Simulation summary

formula & space group & method & remark & result \\
\hline
Zr3InCN & P-3m1 & r2SCAN & metallic, and in good metals electrons carry most of the heat & bulk over shear modulus 1.62; longitudinal sound speed 6.30 km/s; transverse sound speed 3.67 km/s; mean sound speed 4.07 km/s; Debye temperature 480 K; minimum lattice thermal conductivity 1.2 W/(m K) \\
MoO2(NO3)2 & P21/c & r²SCAN+rVV10 & - & elastic constant (C44) 3.1 GPa; elastic constant (C55) 8.8 GPa; elastic constant (C66) 5.5 GPa; elastic constant (C15) 0.6 GPa; elastic constant (C25) -3.8 GPa; elastic constant (C35) -6.0 GPa \\
AsSeS & P2_1 & HSE06 & - & computed least direct gap 2.23 eV; computed band gap with spin-orbit coupling 1.91 eV \\
RhSc3S6 & R-3 & r2SCAN & - & electron mass (in the ab plane) 1.0 m_e; electron mass (along c) 1.2 m_e \\
Fe3O8 & R-3m & r²SCAN+U & - & plasma frequency 0.54 eV; rms Fermi velocity 1.89 ×10⁵ m/s; resistivity times mean free path 350 ×10⁻¹⁶ Ω m²; lowest plasma frequency 0.20 eV; highest plasma frequency 0.65 eV; resistivity times mean free path along best axis 252 ×10⁻¹⁶ Ω m² \\
Ga2Te5 & Cc & r²SCAN+rVV10 & - & electrons per atom (filled shells, Ga 4s) 1.2; band centre from the valence band top (filled shells, Ga 4s) -6.82 eV; electrons per atom (filled shells, Ga 4p) 1.8; electrons per atom (filled shells, Te 5s) 1.8; band centre from the valence band top (filled shells, Te 5s) -10.87 eV; electrons per atom (filled shells, Te 5p) 4.1 \\
WMn3B4 & Pm & r²SCAN+SOC & - & magnetic anisotropy constant 1.46 MJ/m³; magnetic anisotropy energy 0.22 meV per magnetic atom; magnetic anisotropy field 3.2 T; magnetic hardness parameter 1.17; bound on the energy product 266 kJ/m³; spin magnetisation 1.16 T \\
CuP2TeO8 & P21/m & r2SCAN & - & electron effective mass 8.90 m_e \\
Ba4KSb3O & I4/mcm & r²SCAN+rVV10 & - & formation energy -1.58 eV/atom \\
Rb3OsO6H2 & P2_1/m & r²SCAN shifted to the HSE06 gap & - & refractive index at long wavelengths 1.85; electronic permittivity 3.42; refractive index at 589 nm 2.00; birefringence at long wavelengths 0.136; birefringence at 589 nm 0.244; onset of direct absorption at 1 per μm 2.14 eV \\
VAg2Cs2Te4 & C222 & r²SCAN+rVV10 & - & sizes of spin moments (with spin-orbit coupling, V) 1.40 μB; net spin moment (with spin-orbit coupling) 1.02 μB per formula unit \\
YbFr3F6 & R-3m & r2SCAN & - & distance to the next valence band of its spin 0.00 eV; distance to the valence top of the other spin 0.96 eV \\
SnAgCaTe3 & P2_1/m & r²SCAN+rVV10 & - & states at Fermi level with spin-orbit coupling 0.47 per eV per atom \\
AuPd5Sc6 & Cmmm & r2SCAN & - & mean Bader charge (Sc) 1.61 e; mean Bader charge (Pd) -1.58 e; mean Bader charge (Au) -1.76 e \\
NiYRbS3 & P2_1/m & r²SCAN+rVV10 & - & electrons per atom (filled shells, Rb 4p) 6.0; band centre from the valence band top (filled shells, Rb 4p) -10.52 eV; electrons per atom (filled shells, Y 4d) 1.8; electrons per atom (filled shells, Ni 3d) 8.6; band centre from the valence band top (filled shells, Ni 3d) -2.43 eV; electrons per atom (filled shells, S 3p) 4.9 \\
Al3Cu2La3 & Cmcm & r2SCAN & - & permittivity at 633 nm (ε1) -1.7; permittivity at 633 nm (ε2) 23 \\